Simulation summary

With r2SCAN+rVV10, we obtain for the polar o-phase of HfO2 (Pca2₁) ((101) film, -1% biaxial strain, single domain, axis 1 = long axis, axis 3 ∥ P (fluorite reference)) (remark: not checked against measurements) an effective piezoelectric coefficient d33,f of a clamped film along the film normal of -3.98 pm/V. Calculations on the aqueous cleavage of the Ge-Ge bond of Ge(GeH3)(OH)2-GeH3 (a cluster model of germanium) by HF with acetic acid (3 more waters included explicitly, 1 mol dm⁻³ etchant with its components already associated, proceeds associatively) with ωB97M-V/C-PCM//B3LYP-D4 (remark: this method missed its lab check) yield a ΔG of the reactant complex vs. separated reactants (25 °C) of 11.0 kJ/mol, a free energy of TS1 with respect to the isolated reactants at 25 °C (Ge–F formation with 2 H transfers) of 56.0 kJ/mol, a ΔG(INT1, adduct) at 25 °C relative to separated reactants of 6.0 kJ/mol, a G(TS2) − G(separated reactants) for Ge–Ge cleavage with H transfer at 25 °C of 129.4 kJ/mol, a ΔG(separated reactants → Int2) at 25 °C, with the bond cleaved and a new substituent on the central atom of 125.3 kJ/mol and a Gibbs free energy change at 25 °C from the separated reactants to the third transition state (2 H transfers) of 144.8 kJ/mol. Calculations on gas-phase negative ion formation via e⁻ + SnF(OH)2 → Sn(OH)2 + F⁻ with ωB97M-V//ωB97X-D3(BJ) (remark: not checked against measurements) yield a thermodynamic threshold (T = 0 K) of -0.46 eV. Calculations on interstitial F in non-crystalline InGaZnO4 (net charge -1, threefold-coordinated fluoride, F–Ga distance 1.93 Å, F–Zn distances 2.01 and 2.29 Å) with DFT (r2SCAN) (remark: a learned potential made the glass) yield a highest harmonic vibrational frequency of the defect atoms (host fixed) of 415 1/cm and a net Bader charge of that fluorine atom of -0.80 e. With RPBE, we obtain for atomic O adsorbed on bare Ti(0001) (coverage 0.84 per nm²) (remark: the slab's magnetism is unchecked) a shortest O-Ti bond length between adsorbate and surface of 1.95 Å. With harmonic transition-state theory on r2SCAN+rVV10//rev-vdW-DF2, we obtain for the reaction Ru(acac)* → Ru* + acac* on Ru(0001) (acac: acetylacetonate) (remark: the same calculation in rev-vdW-DF2 missed its lab check on barriers) a log10 of the rate constant of the forward reaction in s⁻¹ at 200 °C of 7.4, a log10 of the rate constant of the forward reaction in s⁻¹ at 300 °C of 8.2, a log10 of the rate constant of the forward reaction in s⁻¹ at 400 °C of 8.8 and a log10 kb (s⁻¹ per site, unit coverages) at 300 °C of 7.3. With HISS, we obtain for a rhodium interstitial defect in wurtzite GaN [#186] (spin magnetic moments of 0 and 1 μB in charge states +3 and +2, respectively) (remark: such barriers missed their lab check, and real ones can be far lower) an electron capture barrier from Marcus theory (initial charge state +3) of 1.09 eV, a classical hole-capture energy barrier from the crossing of the configuration-coordinate curves, initial charge +2 of 0.03 eV and a Marcus activation energy for hole capture by the defect in charge state +2 of 0.02 eV. With HISS, we obtain for interstitial O near the interfaces of the HfO2/SiO2 stack on Si(001) (0.6 Å into the Si from interface 1, the upper (001) face of Si against SiO2, bonded to 2 Si at charge 0, bonded to 2 Si at charge -2, Fermi level at the VBM of Si, against O2 molecules) (remark: one site in one model; not checked against measurements) an E_f (q = -1) of 0.13 eV and an E_f (q = -2) of 1.25 eV. Calculations on a neutral C atom interacting with a neutral I atom in vacuum (lowest-lying state found, unrestricted orbitals) with scalar-relativistic r2SCAN (remark: the basis may hold a barely bound electron too tightly) yield a difference between the numbers of majority- and minority-spin electrons at 0.15 Å of 1. Calculations on *CCHCHCHCHC → *CCHCHCCHC + *H on C54-TiSi2(111) (Si-terminated) with RPBE//rev-vdW-DF2 (remark: not checked against measurements; the surface itself rearranges) yield a ΔEr (each adsorbed species calculated separately) of 0.29 eV. With PBEsol on HSE06 geometries, we obtain for a copper atom occupying a silicon lattice site in 4H-SiC (4H polytype, charge -1, spin 1, on the hexagonal site of Si, about C3v symmetry, nucleus: Cu with 4 C at 2.00 to 2.03 Å, part of the defect and with the most spin) (remark: transition-metal guests' couplings missed their lab check; not fully relaxed; the orbital term is left out, and may be large) an axial hyperfine parameter b of copper-63 (A∥ = a_iso + 2b) of -45.8 MHz. Calculations on substitutional As at a lattice site 2.3 Å below the stepped Mo(321) surface with rev-vdW-DF2 (remark: this method missed its lab check on pure metals) yield a substitutional impurity formation energy (μ_As set by gaseous AsH3 minus 3/2 H2, μ_Mo by bulk solid Mo) of -0.24 eV and a segregation energy relative to the equivalent site 4.0 Å below the surface (negative if this site is favored) of 0.12 eV. With hybrid DFT (HSE06), we obtain for Ni on In's site in bixbyite In2O3 [Ia-3] (in its lowest form at each charge) (remark: the supercell may bias an open shell's anisotropy; not checked against measurements) a CTL (0/-1) referenced to the valence band edge, cell volume changed hydrostatically by -1.5% of 1.544 eV, a CTL (0/-1) referenced to the valence band edge, cell volume changed hydrostatically by +1.5% of 1.384 eV, a defect level (0/-1) above Ev with -2% biaxial strain in the (001) plane, in the energetically preferred orientation of 1.567 eV, a defect level (0/-1) above Ev with +2% biaxial strain in the (001) plane, in the energetically preferred orientation of 1.393 eV, a Fermi level above EV at which the stable charge state changes between 0 and -1, for the lowest-energy defect orientation at -1% strain under uniaxial stress along [110] of 1.514 eV and a Fermi level above EV at which the stable charge state changes between 0 and -1, for the lowest-energy defect orientation at +1% strain under uniaxial stress along [110] of 1.471 eV. With ωB97M-V//r2SCAN+rVV10, we obtain for the reaction O-H* + HfCp(NMe2)3 → O-Hf(C5H5)(NMe2)2* + HNMe2 (HfCp(NMe2)3 = (cyclopentadienyl)tris(dimethylamido)hafnium) at a full inhibitor layer of butyl(dimethylamino)dimethylsilane (bound by SiMe2(nBu)(NMe2) + H* → SiC6H15* + C2H7N; 2.1 per nm²) on amorphous SiO2 surface bearing 4.1 OH groups per nm² (A = 1.45 nm² per cell) (remark: not checked against measurements; an unconfirmed saddle; one patch of a glass that a learned potential made; the slab has a lower form) an apparent activation energy relative to the separated reactants of 0.05 eV, an activation barrier relative to the adsorbed state of 0.97 eV and a ΔETS = ETS(with inhibitor) − ETS(without inhibitor), best site on each surface of 1.76 eV. With HISS, we obtain for substitutional nickel in diamond cubic Si [#227] (spin magnetic moments of 0 and 1 μB in charge states 0 and -1, respectively) (remark: the spin is unsure; the carrier changes its orbital on the way; other motions may carry the capture; such barriers missed their lab check, and real ones can be far lower) an electron capture barrier from Marcus theory (initial charge state 0) of 0.28 eV. With rev-vdW-DF2, we obtain for CH2C(C)OH* on Rh(211) a net atoms-in-molecules (AIM) charge of the adsorbate of -0.31 e, a work-function difference between the surface with and without the adsorbate, one adsorbate per 1.07 nm² of -0.22 eV and a harmonic ν_max of the adsorbate of 3263 1/cm.